Calculated properties

compound & case & theory & net spin on the atom (in its Voronoi cell) [electrons] \\
\hline
m-hafnium oxide & Rh on the Hf site (RhHf), charge 0, spin 1/2, about C1 symmetry, nucleus: Hf with 7 O at 2.04 to 2.25 Å, 3.85 Å from the atom with the most spin & DD-PBE0 on HSE06 geometries & 0.004 \\